{"compound": "Ta₂Ti₂CN", "space_group": "#156", "method": "PET-OMAD-S (machine-learned potential)", "minimum optical phonon frequency ω_min at the Γ point (imaginary modes negative) [cm-1]": 53.47}
{"compound": "Ba₂SrLa₃Ca₆", "space_group": "#107", "system": "(110) in-plane biaxial strain of +1.5%", "method": "PBEsol", "minimum optical phonon frequency ω_min at the Γ point (imaginary modes negative) [cm-1]": 35.15}
{"compound": "W4STe7", "space_group": "P3m1", "method": "r2SCAN+rVV10", "minimum optical phonon frequency ω_min at the Γ point (imaginary modes negative) [cm-1]": 14.57}
{"compound": "ScZr4In", "space_group": "Cmmm", "method": "r2SCAN", "minimum optical phonon frequency ω_min at the Γ point (imaginary modes negative) [cm-1]": 99.22}
{"compound": "Zr₂TeSe₆", "space_group": "#12", "method": "r2SCAN+rVV10", "minimum optical phonon frequency ω_min at the Γ point (imaginary modes negative) [cm-1]": 45.84}
{"compound": "high-pressure clinoenstatite (MgSiO3)", "space_group": "C2/c", "method": "rigid-ion Morse (force field)", "minimum optical phonon frequency ω_min at the Γ point (imaginary modes negative) [cm-1]": 102.7}
{"compound": "ScZnGaGe", "space_group": "Pmmm", "method": "PBEsol", "minimum optical phonon frequency ω_min at the Γ point (imaginary modes negative) [cm-1]": 108.4}
{"compound": "BaCaPbBi", "space_group": "#47", "method": "PBEsol", "minimum optical phonon frequency ω_min at the Γ point (imaginary modes negative) [cm-1]": 42.47}
{"compound": "PdAl2F6", "space_group": "Fm-3m", "method": "LDA", "minimum optical phonon frequency ω_min at the Γ point (imaginary modes negative) [cm-1]": -173.6}
{"compound": "ZrAlSe", "space_group": "#129", "method": "HSE06", "minimum optical phonon frequency ω_min at the Γ point (imaginary modes negative) [cm-1]": 103.8}
{"compound": "Na₂AuH₅", "space_group": "#107", "method": "PET-OMat-S (machine-learned potential)", "minimum optical phonon frequency ω_min at the Γ point (imaginary modes negative) [cm-1]": 101.9}
{"compound": "Mg₂NiZn₃", "space_group": "#166", "method": "HSE06", "minimum optical phonon frequency ω_min at the Γ point (imaginary modes negative) [cm-1]": 91.41}
{"compound": "Cu3Au-type NbIr₃", "system": "[110] axis strained uniaxially by +3%", "method": "PBEsol", "minimum optical phonon frequency ω_min at the Γ point (imaginary modes negative) [cm-1]": 115.0}
{"compound": "Nb₂TiSiC₄", "space_group": "#156", "system": "uniaxially strained by +2.4% along [11-20], zero transverse strain", "method": "PBEsol", "minimum optical phonon frequency ω_min at the Γ point (imaginary modes negative) [cm-1]": 87.87}
{"compound": "InGa₂AlAs₄", "space_group": "#25", "system": "(100) in-plane biaxial strain of +1.6%", "method": "SOGGA", "minimum optical phonon frequency ω_min at the Γ point (imaginary modes negative) [cm-1]": 50.80}
{"compound": "In3PSb2", "space_group": "I-4m2", "method": "PBEsol", "minimum optical phonon frequency ω_min at the Γ point (imaginary modes negative) [cm-1]": 35.67, "average κ_L at room temperature [W/mK]": 8.020, "basal-plane (⊥ c) lattice thermal conductivity at room temperature [W/mK]": 8.689, "lattice thermal conductivity in the c direction at room temperature [W/mK]": 6.681, "mean phonon thermal conductivity κ_ph at room temperature, excluding phonon-isotope scattering [W/mK]": 8.051}